First-principles data

When Hf(MeCp)2Me(OMe) adsorbed on Si(100)-(2×1), with one Cl on each dimer atom (molecular adsorption, coverage 0.42 nm⁻²) is calculated with r²SCAN+rVV10 (remark: at best metastable, as a reacted form is lower in r2SCAN+rVV10), the closest-contact distance between adsorbate H and surface Cl atoms not bonded to each other is 2.79 Å and the largest change in Hf–C bond distance upon adsorption is 0.013 Å.